DFT results

monoclinic In$_5$BN$_5$P (space group No. 8) by PET-MAD-S 1.6 (machine-learned potential) → volume per atom 15.3 Å3/atom
tetragonal Rb$_2$NbBr$_2$I$_4$ (space group No. 139) by WC (remark: doubtful: it includes the strain energy of another functional's geometry) → ΔE$_f$ -1.22 eV per atom
trigonal MnCo$_3$Ga$_2$ intermetallic (space group No. 164), +2.4% uniaxial strain along [1-100] by BEEF-vdW → magnetic moment per atom 0.77 μB per atom
Cu2HgGeSe2Te2 (space group Amm2), +3.6% uniaxial strain along [100] by r2SCAN meta-GGA → volume per atom 26.2 Å3/atom
monoclinic hafnium titanium tungsten carbide (Hf$_2$TiWC$_4$) (space group No. 12) by r2SCAN meta-GGA → average distance from the Ti site to its 6 nearest neighbors 2.208 Å
tetragonal Fe$_3$Pt$_2$Pd$_3$ intermetallic (space group No. 115), +4.5% biaxial strain in the (001) plane, other dimensions held by GGA-PBEsol → average distance from each atom to its closest neighbor 2.723 Å, shortest bond length from Pd to its first coordination sphere 2.713 Å, longest Pd bond length in the first coordination shell 2.803 Å
trigonal Pb$_7$Sn$_2$ intermetallic (space group No. 162) by r²SCAN-L (remark: doubtful: it includes the strain energy of another functional's geometry) → ΔE$_f$ 0.03 eV per atom
V3Ag (space group Pm-3m), at 7.5 GPa by r2SCAN meta-GGA → unit-cell parameter a 3.805 Å, theoretical density 7.860 g cm⁻³, average distance from each atom to its closest neighbor 2.690 Å, shortest bond length from V to its first coordination sphere 2.690 Å, longest V bond length in the first coordination shell 2.690 Å, volume change -3.773 %
HfZr4MoSi4 (space group P4/m) by BEEF-vdW → mean density of states in a window of roughly ±0.2 eV centred on E$_F$ 0.499 states/eV per atom
rhombohedral zinc vanadium oxide (Zn$_3$V$_2$O$_8$) (space group No. 166), -2% biaxial strain in the (0001) plane by GGA-PBEsol → strain energy 6.601 meV atom⁻¹, half-trace of the in-plane stress tensor (compression negative) -4.419 GPa
orthorhombic zirconium tin selenide (ZrSnSe$_4$) (space group No. 44) by rev-vdW-DF2 → volume per atom 26.2 Å3/atom
rhombohedral Ta$_2$WCo$_9$ intermetallic (space group No. 160), +1% biaxial strain in the (10-10) plane by GGA-PBEsol → volume per atom 11.5 Å3/atom
trigonal TiNb$_3$S$_4$Se$_4$ (space group No. 156) by rVV10 → volume per atom 21.6 Å3/atom
tetragonal tungsten silicide (WSi$_8$) (space group No. 139) by r²SCAN+SOC → mean density of states in a window of roughly ±0.2 eV centred on E$_F$ 0.323 states/eV per atom
orthorhombic scandium indium nitride (Sc$_3$In$_2$N$_5$) (space group No. 71) by r2SCAN meta-GGA (remark: without LO-TO splitting) → highest Γ-point phonon frequency 614 1/cm
orthorhombic Mg$_5$HgSTe$_5$ (space group No. 25) by MACE-MPA-0 (machine-learned potential) → incompressibility 37 GPa
tetragonal WPt$_4$Ag$_3$ intermetallic (space group No. 139) by r2SCAN meta-GGA → theoretical density 16.71 g cm⁻³, average distance from each atom to its closest neighbor 2.750 Å, unit-cell parameter a 4.030 Å, c 15.76 Å, average distance from the Ag site to its 12 nearest neighbors 2.853 Å
tetragonal TaPt$_4$Ni$_4$ intermetallic (space group No. 139) by EAM (force field) → incompressibility 214 GPa
cubic yttrium gallium oxide (Y$_6$Ga$_2$O) (space group No. 225) by r2SCAN meta-GGA → incompressibility 66 GPa
orthorhombic magnesium silver zinc telluride (MgAgZn$_2$Te$_4$) (space group No. 40) by HSE06 hybrid DFT → ΔE$_f$ -0.51 eV per atom
monoclinic Ge$_4$SeTe$_3$ (space group No. 6), at 2 GPa by WC → theoretical bandgap energy 0.25 eV
NdNbO4 (space group I41/a) by PBE0 → theoretical bandgap energy 6.13 eV
cubic SiCl$_4$ (space group No. 217), at 0.5 GPa by DD-r²SCANH → onset energy of strong light absorption (abs. coeff. 10/μm) 10.61 eV, extinction coefficient at 589 nm 0.000, extinction coefficient at 193 nm 0.000
Cu2Se3 (space group Immm) by r²SCAN+SOC (remark: doubtful: it includes the strain energy of another functional's geometry) → ΔE$_f$ 0.05 eV per atom